We ran DFT-PBE on a sheet of Hf3S4Se2 (+1% uniaxial strain in its plane, at right angles to a shortest lattice vector) and found that its conduction band minimum below the vacuum level is 5.0 eV.
We ran MACE-MPA-0 (machine-learned potential) on ZrSe2 (I41/amd) and found that its total-energy difference E − E_P21/c is 25.57 meV/atom.
We ran DFT-PBE on Y2AgGa (P4/mmm) (pressurized to 6 GPa) and found that its DOS within ~0.2 eV of EF is 0.645 states/eV per atom and its mean magnitude of the group velocity on the Fermi surface is 3.472 10⁵ m/s.
When Hf3VO8 (P-4m2) (pressurized to 6 GPa) is calculated with PW91, the largest atomic spin magnetic moment is 1.061 μ_B.
We ran DFT-PBEsol on SnGe (I-4m2) (+2% uniaxial strain along [110], other dimensions held) and found that its mean nearest-neighbor separation is 2.862 Å, its shortest Ge nearest-neighbour distance is 2.862 Å and its longest center-to-vertex distance in the Ge coordination polyhedron is 3.020 Å.
When Ag2Sb8O21 (C2/m) is calculated with SevenNet-l3i5 (machine-learned potential), the bulk modulus B0 is 168 GPa.
We ran DFT-PBEsol on Rb3CuO2 (P21/c) (+2.25% shear strain between [100] and [010]) (remark: doubtful) and found that its direction-averaged hole mass mh (harmonic mean) is 9.335 m₀.
We ran rSCAN on rocksalt GaN (Fm-3m) and found that its calculated lowest direct band-gap energy E_dir is 3.224 eV. In the lab, GaN (P63mc) shows a band gap of 3.39 eV (bulk).